crystal, symmetry, system, functional, remark, result
ferroelectric orthorhombic ZrO2, -, "Pt dopant on a Zr site (PtZr), chemical potentials referenced to the elemental phases", r2SCAN with HSE06 band edges, not checked against measurements, defect formation energy with EF halfway between the VBM and CBM 10.50 eV; q minimizing the formation energy E_f(q) at EF = Eg/2 above the VBM 0.00 e
single Cu atom on free-standing monolayer 1H-WSe2 with a single W vacancy, -, at the saddle point for penetration through the sheet, r2SCAN+rVV10, -, h above the central plane of the sheet 0.05 Å; q_Bader(Cu) 0.55 e; Cu magnetic moment (Hirshfeld) 0.37 μB; net spin magnetization 3 μB; shortest Cu-Se distance 2.42 Å; shortest Cu-W distance 3.12 Å
"freestanding (001)-oriented Hf0.5Zr0.5O2 thin film 5 cation layers thick, cut from the ferroelectric orthorhombic Pca2_1 phase", -, "polar c axis, alternating Hf/Zr layers, bare surfaces named for the polarization before relaxation", r2SCAN+rVV10, not checked against measurements, ΔE_bulk of the parent phase relative to the m-phase (P21/c) 39.3 meV per cation
bare Co(0001), -, "bis(ethylcyclopentadienyl)ruthenium adsorbed on a full inhibitor layer of aniline (bound by aniline → C6H6N* + ½ H2; 2.0 per nm²), 1.47 nm² cell", transition-state theory on optB88-vdW//r2SCAN+rVV10, "not checked against measurements; the inhibitors move aside, over an unknown barrier; with estimated vibrations", Arrhenius activation energy for molecular desorption (250 °C) 1.18 eV; log10 k_des (k_des in s⁻¹) for desorption of the intact molecule at 150 °C 4.2; log10 k_des (k_des in s⁻¹) for desorption of the intact molecule at 250 °C 6.9; log10 k_des (k_des in s⁻¹) for desorption of the intact molecule at 350 °C 8.7
α-quartz SiO2, P3221, "Al on Si's site next to N on O's site, charge 0, spin 1, about C1 symmetry, nucleus: O with 2 Si at 1.59 to 1.63 Å, 2.72 Å from the atom with the most spin", PBEsol on HSE06 geometries, -, ¹⁷O isotropic hyperfine coupling constant -2.71 MHz; b(¹⁷O) in A∥ = a + 2b -1.36 MHz; CQ(¹⁷O) -4.74 MHz; Voronoi spin population of the atom 0.020 electrons
"amorphous mixed oxide of indium, gallium and zinc in the atomic proportions 1:3:2", -, "Ga atom (neighbours O at 1.80, 1.82 and 1.83 Å; H at 1.74 Å; nearest metal Ga at 3.05 Å; 1.74 Å from the defect) at an O vacancy holding one H (charge 0; as H on metal; the missing O was bonded to 3 Ga; nearest metals Ga at 1.9 Å, Ga at 1.9 Å, Ga at 2.0 Å, Ga at 3.3 Å and Ga at 3.3 Å)", DFT-r2SCAN, not checked against measurements; a learned potential made the glass; it may ionize in a larger cell; this method's Ga and In couplings were 30 to 70% too small in two measured radicals; the isotropic part lacks core polarization; this form is never the stable one in HSE06, isotropic ⁶⁹Ga hyperfine interaction A_iso 193 MHz; smallest-magnitude principal component of the ⁶⁹Ga HFC tensor 181 MHz; ⁶⁹Ga hyperfine principal value (intermediate in magnitude) 183 MHz; largest-magnitude principal component of the gallium-69 hyperfine interaction 215 MHz
isolated slab with 5 metal-atom layers built from bulk P42/nmc HfO2 in the (112) orientation, -, "symmetry-restricted bare slab, Miller indices for a 3.6 × 3.6 × 5.2 Å cell", one-shot HSE06 on r2SCAN+rVV10 orbitals and geometries, not checked against measurements; keeps its phase only while its symmetry is held, surface formation energy (mean of both faces) 1.77 J m⁻²; excess energy over the monoclinic bulk crystal (space group P21/c) 960.2 meV per cation
"SiC (polytype 4H, P63mc) with 7.6×10²⁰ cm⁻³ of N impurities at 1.56% occupancy of the C sublattice", -, "periodic array of neutral dopants, site beside 4 Si (quasi-cubic), at the undoped r2SCAN lattice, site symmetry 3m", DFT-r2SCAN, "not checked against measurements; another form is close in energy, and other methods may prefer it", mean radius R1 of the first coordination shell of N 1.914 Å; d_min(N–NN) 1.913 Å; longest first-neighbour distance around the nitrogen atom 1.914 Å; N offset from the regular lattice position 0.00 Å; mean radius R1 of the replaced atom's first coordination shell in the dopant-free host 1.887 Å; mean normal strain (εxx + εyy + εzz)/3 on freeing the cell -0.051 %
Sb-doped wurtzite AlN with Sb on 8.33% of cation sites, -, "σ = 0, single SQS configuration, Al44Sb4N48", r2SCAN+rVV10, -, effective CN of Al 4.0; average length of bonds to Al 1.903 Å; effective CN of Sb 3.2; average length of bonds to Sb 2.114 Å; effective CN of N 3.9; average length of bonds to N 1.911 Å
reaction Mo(C6H6)2* → Mo(cyclo[CCHCHCHCHCH])(C6H6)* + H* on Mo(110) precovered with 4.6 NH per nm², -, 1.75 nm² surface supercell, r2SCAN+rVV10//rev-vdW-DF2, the same calculation in rev-vdW-DF2 missed its lab check on clean surfaces' barriers; any barrier to entering the layer is left out, "transition-state level on the energy profile, with the gas-phase reactant as zero -0.73 eV"
CH3CH(CH3)CHC(CH3)CH3 adsorbate on Ru(10-15), -, -, detailed balance with unit sticking on optB88-vdW//rev-vdW-DF2, the same calculation in rev-vdW-DF2 missed its lab check on binding energies, common logarithm of the desorption rate coefficient k_des in s⁻¹ at 200 °C -1.7; common logarithm of the desorption rate coefficient k_des in s⁻¹ at 300 °C 1.9; common logarithm of the desorption rate coefficient k_des in s⁻¹ at 400 °C 4.4
clean (100) surface of TiN, -, "reaction Mo(C6H6)2 → C12H11Mo* + H* (by C-H scission, on the surface's metal atoms) at a full inhibitor layer of acetylacetone (enol) (bound by Hacac → C5H7O2* + ½ H2; 3.4 per nm²), less one molecule per cell,, A = 1.78 nm², P = 10 Pa", transition-state theory on r2SCAN+rVV10, "not checked against measurements; from a constrained structure, not a true saddle; its electronic state is in doubt; with estimated vibrations", "log10 of the forward prefactor in s⁻¹ at 250 °C, with the adsorbed state as the initial state 12.7; log10 of the surface reaction rate constant relative to the adsorbed state, k in s⁻¹, T = 250 °C -15.1"
gas-phase dissociation InCl3(NHMe2) → InCl3 + HNMe2, -, -, r2SCAN-D4//ωB97X-D3(BJ), not checked against measurements, bond cleavage energy at 0 K 1.51 eV
tetragonal Ta5Si3, -, r2SCAN lattice parameters and atomic positions, DFT-r2SCAN, -, areal ballistic conductance for transport normal to the (001) plane 0.446 ×10¹⁵ S/m²; areal ballistic conductance for transport normal to the (100) plane 0.421 ×10¹⁵ S/m²; areal ballistic conductance for transport normal to the (110) plane 0.428 ×10¹⁵ S/m²; areal ballistic conductance for transport normal to the (101) plane 0.431 ×10¹⁵ S/m²; areal ballistic conductance for transport normal to the (111) plane 0.434 ×10¹⁵ S/m²
CaF2, "Fm-3m, No. 225", "vacancy-vacancy pair (VCa–VF), most stable configuration of each charge state", DD-r2SCAN, the supercell may bias an open shell's anisotropy; not checked against measurements, "min. slope of formation energy vs. (001) biaxial tensile strain across orientational variants of the defect, charge 0 -64 meV/%; upper bound over defect orientations of the formation energy change per unit tensile biaxial strain in the (001) plane, defect charge 0 -42 meV/%; lowest slope of formation energy vs. tensile strain among defect orientations, uniaxial stress along [110], charge 0 -40 meV/%; maximum ∂E_form/∂ε over orientations, uniaxial tension along [110] with lateral relaxation, charge state 0 9 meV/%"
the reaction Al(acac)I2* → Al(acac)I* + I* on Al/Ni-terminated NiAl(110), -, acac: acetylacetonate, rev-vdW-DF2, this method missed its lab check, "ETS − EIS, with the adsorbed reactant as initial state 0.22 eV; transition-state level on the energy profile, with the gas-phase reactant as zero -0.85 eV"